{"formula": "(101)-oriented alpha-cristobalite SiO2 with 4.9 Q3 Si-OH surface sites per nm²", "case": "band of the O-H stretch of OH bonded to Si (3 modes per cell) at the reacting site before the step O-H* + HfCl4 → O-HfCl3* + HCl, 1.6 nm² per periodic cell", "xc": "rev-vdW-DF2", "mean bond length ⟨r⟩ of the stretching bonds [Å]": 0.976}
{"formula": "Si (001) (2×1 phase, H-capped elsewhere)", "case": "band of the antisymmetric Ge-H stretch of GeH3 bonded to Ge (4 modes per cell) at the reacting site after the step Ge2H6(g) → GeH3* + GeH3* (at neighbouring atoms of two dimers in one row (bare Ge and bare Ge)), 2.4 nm² per periodic cell", "xc": "r2SCAN+rVV10", "remark": "the product may have lower forms", "mean bond length ⟨r⟩ of the stretching bonds [Å]": 1.529, "longitudinal interatomic force constant (Cartesian IFC) of the bond [eV/Å²]": 15.7}